First-principles data

Compound; Symmetry; System; Functional; Remark; Result
gallium monoarsenide; -; As–vacancy defect pair (As_Ga–V_Ga), net spin 1 μB at charge 0 and 0 μB at charge -1; DD-r2SCAN; such values missed their lab check; "vertical optical emission energy, conduction band to defect, charge 0 before capture 0.78 eV; E_abs for hole photoemission to the valence band from q = 0 (vertical) 0.56 eV"
monoclinic HfO2; P21/c; Ti on Hf's site next to interstitial H, net spin 0 μB at charge +1 and 1 μB at charge 0, in a metastable form at charge +1; DD-r2SCAN; "the host also self-traps holes; such values missed their lab check"; "vertical luminescence energy for valence-band hole capture, initial defect charge 0 2.54 eV; E_abs for hole photoemission to the valence band from q = +1 (vertical) 4.70 eV"
gallium mononitride; -; Mg–Zn defect pair (Mg_Ga–Zn_Ga), net spin 2 μB at charge 0 and 1 μB at charge -1; HSE06; "depends on the cell's size; such energies were too low in their lab check"; "vertical optical emission energy, conduction band to defect, charge 0 before capture 2.81 eV; vertical optical ionization energy, electron to the conduction band, initial charge state -1 3.16 eV; E_abs for hole photoemission to the valence band from q = 0 (vertical) 0.40 eV"
rutile titanium(IV) oxide; -; interstitial H (H_i), net spin 0 μB at charge +1 and 1 μB at charge 0; DD-r2SCAN; "depends on the cell's size; the host also self-traps holes; such values missed their lab check"; vertical luminescence energy for valence-band hole capture, initial defect charge 0 2.31 eV
ordered Hf0.5Zr0.5O2; Pc, #7; oxygen–zirconium divacancy (V_O–V_Zr), on the O site with 1 Hf + 2 Zr neighbours at a mean 2.11 Å, net spin 1 μB at charge -1 and 0 μB at charge -2; HSE06; "one charge is never the lowest (negative U); the host also self-traps holes; such energies were too low in their lab check"; "vertical luminescence energy for valence-band hole capture, initial defect charge -2 0.15 eV; E_abs for hole photoemission to the valence band from q = -1 (vertical) 2.94 eV"
β-Si3N4; P63/m; interstitial Ta, net spin 1 μB at charge 0 and 0 μB at charge -1, in a metastable form at charge -1; DD-r2SCAN; "one charge is never the lowest (negative U); such values missed their lab check"; "vertical optical emission energy, conduction band to defect, charge 0 before capture 0.52 eV; vertical optical ionization energy, electron to the conduction band, initial charge state -1 1.49 eV; vertical luminescence energy for valence-band hole capture, initial defect charge -1 5.47 eV; E_abs for hole photoemission to the valence band from q = 0 (vertical) 6.44 eV"
β-gallium sesquioxide; -; Li–H defect pair (Li_Ga–H_i), on the Ga site with 4 O neighbours at a mean 1.84 Å, net spin 2 μB at charge +1 and 1 μB at charge 0; HSE06; such energies were too low in their lab check; vertical optical emission energy, conduction band to defect, charge +1 before capture 1.89 eV
4H-carborundum; -; Be–Cl defect pair (Be_Si–Cl_C), on the hexagonal site of C and the quasi-cubic site of Si, net spin 0 μB at charge +1 and 1 μB at charge 0, in a metastable form at charge +1; HSE06; "depends on the cell's size; such energies were too low in their lab check"; "vertical optical emission energy, conduction band to defect, charge +1 before capture 0.15 eV; vertical optical ionization energy, electron to the conduction band, initial charge state 0 1.27 eV; vertical luminescence energy for valence-band hole capture, initial defect charge 0 1.87 eV; E_abs for hole photoemission to the valence band from q = +1 (vertical) 2.99 eV"